Calculated properties

monoclinic hafnium oxide, La–vacancy complex (La_Hf–V_O), ground-state structure at each charge state q by HSE06 (remark: not checked against measurements) → change in formation energy at a hydrostatic volume change of -1.5% (charge -1, Fermi level at the valence band top) 188 meV, change in formation energy at a hydrostatic volume change of +1.5% (charge -1, Fermi level at the valence band top) -184 meV, change in formation energy at -2% biaxial strain in the (001) plane (charge -1, Fermi level at the valence band top) 413 meV, change in formation energy at +2% biaxial strain in the (001) plane (charge -1, Fermi level at the valence band top) -403 meV, change in formation energy at -1% strain under uniaxial stress along [100] (charge -1, Fermi level at the valence band top) 82 meV, change in formation energy at +1% strain under uniaxial stress along [100] (charge -1, Fermi level at the valence band top) -90 meV